| crystal | symmetry | method | bulk modulus [GPa] |
|---|---|---|---|
| Mg3Ti9O20 | Cm, monoclinic | DFT-r2SCAN | 180 |